Calculated properties

Compound & Space group & System & Functional & Calculated E$_{gap}$ [eV] \\
\hline
AsPSc$_{2}$ & #194 & (11$\bar{2}$0) face, 9.4 Å thick & DFT (PBEsol) & 0.00 \\
IrRh$_{2}$ & - & film, in (001) orientation,, roughly 11 Å in thickness, outermost Ir sites occupied by Ni & DFT (PBEsol) & 0.00 \\
S$_{5}$Se$_{5}$Sn$_{4}$Ta & #8 & 2D sheet, 2-layer slab & HSE06+D3(BJ) & 0.00 \\
SrNiGeN & P4/nmm & (100) surface, 3.8 Å film & hybrid DFT (HSE06) & 0.00 \\
Ir$_{3}$La$_{2}$Ru & #194 & (10$\bar{1}$0) face, 9.4 Å thick & DFT (PBEsol) & 0.00 \\
LaSr$_{2}$Te$_{3}$ & - & film, in (11$\bar{2}$0) orientation,, film thickness ~9 Å, {110}-oriented with respect to the parent cubic axes, Ba in place of the outermost Sr & DFT (PBEsol) & 0.00 \\
AgNbRb$_{2}$S$_{4}$ & #70 & - & HISS+SOC & 3.55 \\
Pd$_{5}$PtSiY$_{2}$ & #8 & - & SOGGA11 & 0.00 \\